First-principles data

According to rev-vdW-DF2, the reaction CO2* → CO* + O* on Hf/N-terminated HfN(100) has an O–C distance in the transition state, breaking bond of 2.00 Å, an abs(ν_imag) at the TS, rigid slab of 118 cm-1, a net atomic Bader charges summed over the adsorbate in the transition state of -1.26 e and a zero-point energy correction to the forward activation energy of -0.07 eV.
At the rev-vdW-DF2 level, the elementary step cyclo[CH(O)CHCH₂CH₂CHCH]* → 1,3-CHD* + O* over Rh(100) (chd: 1,3-cyclohexadiene) shows an O–C distance in the transition state, breaking bond of 2.03 Å, an abs(ν_imag) at the TS, rigid slab of 387 cm-1, a net atomic Bader charges summed over the adsorbate in the transition state of -0.64 e and a zero-point energy correction to the forward activation energy of -0.08 eV.